Formula, Space group, System, Theory, Result
Pb2SnHf3O9, "P-3m1, No. 164", -, SevenNet-0 (machine-learned potential), mean atomic volume 14.4 Å³/atom
Ba2TiSnO6, "Pmm2, No. 25", "ε_[001] = +1%, uniaxial", PBE, longest O bond length in the first coordination shell 2.119 Å; average Poisson strain -0.217 %
WMoO6, P4/nmm, "+3% biaxial strain in the (001) plane, other dimensions held", PBEsol, strain-induced change in total energy 36.78 meV/atom; average in-plane stress (tensile positive) 13.77 GPa
NaInBr4, "P3m1, No. 156", "ε_[11-20] = -1.5%, uniaxial", r2SCAN+D4, lowest optical-branch frequency at the BZ center (negative for an imaginary mode) 35.57 cm-1